First-principles data

Zr2Cu2GeSi (I4mm) / r²SCAN / theoretical E_g: 0.0 eV
Bi2TiO5 (Cmc2_1) / HSE / theoretical E_g: 3.9 eV
La5Si2IF (C2/c) / r²SCAN / theoretical E_g: 0.0 eV
Fe2MnGe (P4/mmm) / r²SCAN / theoretical E_g: 0.0 eV
CsGdI4 (Pbcm) / r²SCAN / theoretical E_g: 2.2 eV
CsAsS3 (C2/m) / HSE / theoretical E_g: 2.3 eV
Pt3Sn2 (Ibam) / r²SCAN / theoretical E_g: 0.0 eV
Ba7Bi2Te4 (P1) / HSE / theoretical E_g: 1.8 eV
zinc silicon nitride (Pmc2_1) / HSE / theoretical E_g: 4.2 eV
CdSiN2 (I-42d) / HSE / theoretical E_g: 3.0 eV
K4PdPtAs4 (C2/m) / HSE / theoretical E_g: 1.2 eV
KBa2SrRu2O9 (P63/mmc) / r²SCAN / theoretical E_g: 0.0 eV
TiTaN2 (Cm) / r²SCAN / theoretical E_g: 0.0 eV
MgZnGeSeBrCl3 (P3m1) / HSE / theoretical E_g: 2.9 eV
Ir2Si3S3 (R-3) / HSE / theoretical E_g: 1.8 eV
ZnBe3Te4 (I-42m) / HSE / theoretical E_g: 2.7 eV
CdZn8O8(OH)F (Cmc21) / HSE06+D3 / theoretical E_g: 2.0 eV
bismuth sulfide (R-3m) / HSE06 with spin-orbit coupling / theoretical E_g: 0.8 eV [measured: Bi2S3 (phase not stated): band gap 1.3 eV (direct, approximate)]
Rb3Mg4Au3Sb2O12 (C2/m) / HSE / theoretical E_g: 2.0 eV
BaCrF6 (R-3m) / HSE / theoretical E_g: 3.1 eV
SrMgSn2O6 (R-3) / HSE / theoretical E_g: 4.4 eV
ferric oxide (Pbca) / r2SCAN+U / theoretical E_g: 2.2 eV [measured: Fe2O3 (phase not stated): band gap 2.2 eV (bulk)]
SrCaU2O8 (R-3m) / HSE / theoretical E_g: 3.6 eV
Na5Mg10In4GaTe20 (Pmn2_1) / HSE / theoretical E_g: 2.7 eV